Simulation summary

| crystal | symmetry | system | experiment | method | result |
|---|---|---|---|---|---|
| BaSe₂O₅ | P2₁/c | - | - | DFT (r2SCAN) | ρ_calc 4.74 g cm⁻³; ΔE vs. competing phases -35 meV per atom; atomisation energy per atom 4.25 eV per atom |
| Zr2PbC | P63/mmc | - | density = 9.2 g/cm³ (M2AX (211 MAX phase), theoretical density from lattice parameters) | DFT (r2SCAN) | ρ_calc 8.92 g cm⁻³; ΔE vs. competing phases -37 meV per atom; atomisation energy per atom 6.24 eV per atom; total DOS at the Fermi energy 0.41 per eV per atom |
| SrZn | Pnma | - | - | DFT (r2SCAN) | ρ_calc 4.04 g cm⁻³; ΔE vs. competing phases -12 meV per atom; atomisation energy per atom 1.83 eV per atom |
| Ti₆Pd₇Al₁₆ | Fm3̄m | - | - | DFT (r2SCAN) | ρ_calc 5.42 g cm⁻³; ΔE vs. competing phases 16 meV per atom; atomisation energy per atom 4.62 eV per atom; total DOS at the Fermi energy 0.27 per eV per atom |
| Sc₄Pt₇Ga₆ | Im3̄m | - | - | DFT (r2SCAN) | ρ_calc 11.68 g cm⁻³; ΔE vs. competing phases -43 meV per atom; atomisation energy per atom 5.38 eV per atom; total DOS at the Fermi energy 0.28 per eV per atom |
| Fe₁₃Pt₃ | Amm2 | - | - | DFT (r2SCAN) | ρ_calc 10.76 g cm⁻³; ΔE vs. competing phases 33 meV per atom; atomisation energy per atom 4.99 eV per atom; total DOS at the Fermi energy 0.53 per eV per atom |
| PdCdSb | F4̄3m | - | - | DFT (r2SCAN) | ρ_calc 8.61 g cm⁻³; ΔE vs. competing phases -31 meV per atom; atomisation energy per atom 2.95 eV per atom; total DOS at the Fermi energy 0.34 per eV per atom |
| YV₆Sn₄Sb₂ | P6/mmm | no spin | - | DFT (r2SCAN) | ρ_calc 7.73 g cm⁻³; atomisation energy per atom 4.13 eV per atom; total DOS at the Fermi energy 0.92 per eV per atom |